Calculated properties

At the r2SCAN+rVV10 level, HgF (space group I4/mmm) (remark: without LO-TO splitting) shows a highest zone-center phonon frequency of 341 cm-1.